Task: estimate the DFT-PBEsol result for the (10-10) face of Mg2CdO3 (magnesium cadmium oxide) (space group P-3m1, No. 164) (10.8 Å thin film) (remark: doubtful: it includes the strain energy of another functional's geometry).
Answer: surface energy 2.6 J/m²

Q: What does DFT-PBEsol give for the (0001) face of InGaO3 (indium gallium oxide) (space group R-3, No. 148) (14.3 Å thin film) (remark: doubtful: it includes the strain energy of another functional's geometry)?
A: The surface energy is 1.2 J/m².